Simulation summary

Q: What does r2SCAN+rVV10 give for the band of the bend of OH bonded to Si (mixed with the Si-O stretch of OH bonded to Si; motion of the slab's own bonds; 3 modes per cell) at the reacting site after the step O-H* + HfI4 → O-HfI3* + HI on (101) surface of α-cristobalite SiO2 with 4.9 Q³ silanols/nm² (1.6 nm² surface cell) (remark: such values missed their lab check in r2SCAN+rVV10; the product may have lower forms; less sure, as it couples to atoms that were held)?
A: The harmonic wavenumber of the lowest mode in the band is 865 cm-1, the harmonic vibrational frequency of the band's highest mode is 882 cm-1, the harmonic infrared absorption frequency for surface-normal polarisation is 880 cm-1 and the IR frequency in the harmonic approximation, with the E-field along the surface is 870 cm-1.